TiNi3Ge2 (P63/mmc), substitutional Sn impurity at the Ge site, 1 out of 12; DFT-LDA (remark: doubtful: it includes the strain energy of another functional's geometry); energy of substitution 0.73 eV
MgC2 (P42/mnm), Ta substituting for Mg, 1 in 16; DFT-LDA (remark: doubtful: it includes the strain energy of another functional's geometry); energy of substitution 1.17 eV
RuSi4P4 (P1), substitutional Sn impurity at the P site (site 4 of 4), 1 out of 24; r2SCAN+SOC (remark: doubtful: it includes the strain energy of another functional's geometry); energy of substitution 3.10 eV
WP2 (Cmc21), Zn substituting for W, 1 in 12; DFT (r2SCAN); energy of substitution 2.84 eV
CsRbCd2P2 (P-3m1), substitutional Ge impurity at the P site, 1 out of 8; DFT-LDA (remark: doubtful: it includes the strain energy of another functional's geometry); energy of substitution 1.29 eV
Tl2Au4S3 (Pmmn), substitutional Pb impurity at the Au site (site 2 of 2), 1 out of 16; DFT (PBEsol); energy of substitution 0.71 eV
Al8C3N4 (R-3m), As substituting for Al (next to 1 N), 1 in 24; DFT (r2SCAN); energy of substitution 4.44 eV
TlCuS (P4/nmm), substitutional Cl impurity at the S site, 1 out of 8; SG4 (remark: doubtful: it includes the strain energy of another functional's geometry); energy of substitution 0.17 eV